With r2SCAN+rVV10, we obtain for Au substituting for Cu in CuTa2O6 (space group Imm2) (1 in 4) a total spin moment per cell of 2 μ_B and a highest spin moment of any atom of 0.649 μ_B.